Simulation summary

At the transition-state theory on r²SCAN+rVV10 with PBEsol's prefactor level, a single Ru adatom on Ru(0001) with a 3:1 Ru:Pb mixed surface layer (remark: not checked against measurements; the adatom is metastable, as it's lower once it enters or rearranges the surface; the program warned about an electronic state; the slab's magnetism may be an artefact; the added element's arrangement is assumed) shows a rate per path of hopping in the easiest direction (25 °C) of 0.00012 s⁻¹, a rate per path of hopping in the easiest direction (100 °C) of 0.26 s⁻¹, a rate per path of hopping in the easiest direction (250 °C) of 1600 s⁻¹ and a rate per path of hopping in the easiest direction (400 °C) of 200000 s⁻¹.
According to transition-state theory on RPBE with r²SCAN+rVV10's prefactor, a Cl adatom on Cu(100) (remark: the same calculation in r2SCAN+rVV10 missed its lab check on barriers; only a scale, as the barrier is under 3 kT) has a rate per path of hopping in the easiest direction (25 °C) of 1e+12 s⁻¹, a rate per path of hopping in the easiest direction (100 °C) of 1.1e+12 s⁻¹, a rate per path of hopping in the easiest direction (250 °C) of 1.1e+12 s⁻¹ and a rate per path of hopping in the easiest direction (400 °C) of 1.1e+12 s⁻¹.
At the transition-state theory on RPBE with r²SCAN+rVV10's prefactor level, an isolated W adatom on a monolayer of Pt grown pseudomorphically on W(110) (remark: not checked against measurements; the added element's arrangement is assumed) shows a rate per path of hopping in the easiest direction (25 °C) of 1.4e-08 s⁻¹, a rate per path of hopping in the easiest direction (100 °C) of 0.00018 s⁻¹, a rate per path of hopping in the easiest direction (250 °C) of 8.0 s⁻¹ and a rate per path of hopping in the easiest direction (400 °C) of 3100 s⁻¹.
According to transition-state theory on RPBE with r²SCAN+rVV10's prefactor, a single Mo adatom on one layer of pseudomorphic Ag on Mo(110) (remark: not checked against measurements; the clean slab's structure differs between functionals; the added element's arrangement is assumed) has a rate per path of hopping in the easiest direction (25 °C) of 2.1e+09 s⁻¹, a rate per path of hopping in the easiest direction (100 °C) of 8.1e+09 s⁻¹ and a rate per path of hopping in the easiest direction (250 °C) of 3.8e+10 s⁻¹.
At the transition-state theory on r²SCAN+rVV10 with RPBE's prefactor level, a Ge adatom on Co(0001) (remark: this method missed its lab check on barriers) shows a rate per path of hopping in the easiest direction (25 °C) of 1.1e+10 s⁻¹ and a rate per path of hopping in the easiest direction (100 °C) of 2.8e+10 s⁻¹.
According to transition-state theory on PBEsol, a single Co adatom on Ir(111) (remark: the same calculation in r2SCAN+rVV10 missed its lab check on barriers; the prefactor is assumed, and may be tenfold off) has a rate per path of hopping in the easiest direction (25 °C) of 7.5e+07 s⁻¹, a rate per path of hopping in the easiest direction (100 °C) of 9.1e+08 s⁻¹, a rate per path of hopping in the easiest direction (250 °C) of 1.7e+10 s⁻¹ and a rate per path of hopping in the easiest direction (400 °C) of 9.3e+10 s⁻¹.
At the transition-state theory on RPBE with r²SCAN+rVV10's prefactor level, a Mn adatom on Ta(110) (remark: the same calculation in r2SCAN+rVV10 missed its lab check on barriers) shows a rate per path of hopping in the easiest direction (25 °C) of 6.2e+06 s⁻¹, a rate per path of hopping in the easiest direction (100 °C) of 8.3e+07 s⁻¹, a rate per path of hopping in the easiest direction (250 °C) of 1.6e+09 s⁻¹ and a rate per path of hopping in the easiest direction (400 °C) of 8.4e+09 s⁻¹.
According to transition-state theory on PBEsol with r²SCAN+rVV10's prefactor, a single Ag adatom on Ag(111) under 1.5% of biaxial compression (remark: not checked against measurements; only a scale, as the barrier is under 3 kT) has a rate per path of hopping in the easiest direction (25 °C) of 1.2e+11 s⁻¹, a rate per path of hopping in the easiest direction (100 °C) of 2e+11 s⁻¹, a rate per path of hopping in the easiest direction (250 °C) of 3.4e+11 s⁻¹ and a rate per path of hopping in the easiest direction (400 °C) of 4.6e+11 s⁻¹.